Calculated properties

At the r2SCAN + spin-orbit coupling level, Rb6O2Se (C2/m) shows a r2SCAN band gap with spin-orbit coupling of 0.70 eV.
According to r2SCAN + spin-orbit coupling, BNH2F2 (Cmc21) has a r2SCAN band gap with spin-orbit coupling of 8.63 eV.
According to r2SCAN + spin-orbit coupling, BaYF6 (P-1) has a r2SCAN band gap with spin-orbit coupling of 1.20 eV.
At the r2SCAN + spin-orbit coupling level, C9H8OS (P212121) shows a r2SCAN band gap with spin-orbit coupling of 3.33 eV.
According to r2SCAN + spin-orbit coupling, PbCd6O8 (Fm-3m) has a r2SCAN band gap with spin-orbit coupling of 0.40 eV.
According to r2SCAN + spin-orbit coupling, C20H14Br2O2 (P-1) has a r2SCAN band gap with spin-orbit coupling of 3.13 eV.
At the r2SCAN + spin-orbit coupling level, α-PbSnF4 (P4/nmm) shows a r2SCAN band gap with spin-orbit coupling of 3.42 eV. Experimentally, PbSnF4 (fluorite, Fm-3m) has a band gap of 3.5 eV (quenched to room temperature).
At the r2SCAN + spin-orbit coupling level, Rb2NaAsO4 (P21/m) shows a r2SCAN band gap with spin-orbit coupling of 4.40 eV.
According to r2SCAN + spin-orbit coupling, Sr2ICl3 (Amm2) has a r2SCAN band gap with spin-orbit coupling of 4.58 eV.
At the r2SCAN + spin-orbit coupling level, K2SrSnSe4 (I-42m) shows a r2SCAN band gap with spin-orbit coupling of 2.24 eV.
According to r2SCAN + spin-orbit coupling, Sr3SnN (C2/m) has a r2SCAN band gap with spin-orbit coupling of 0.28 eV.
According to r2SCAN + spin-orbit coupling, Rb2HfI4Br2 (I4/mmm) has a r2SCAN band gap with spin-orbit coupling of 2.29 eV.